DFT results

Crystal  Space group  Theory  E_f [eV per atom]
Sc-Ru compound Sc5Ru3  P63/mcm  r2SCAN+rVV10  -0.43